Simulation summary

Q: What does r2SCAN meta-GGA give for substitutional nitrogen (N_O) with additional hydrogen near the a-HfO₂/a-In₃GaZn₂O₈ heterointerface (6.4 Å into the a-In₃GaZn₂O₈ from interface 1) (remark: one site in one model; shallow levels aren't counted; the passivant doesn't stay bonded at the defect; includes a wider rearrangement of the stack)?
A: The stable charge state at the VBM of amorphous In₃GaZn₂O₈ is 4 e and the defect charge state with the Fermi level at the conduction band edge of amorphous In₃GaZn₂O₈ is 0.00 e.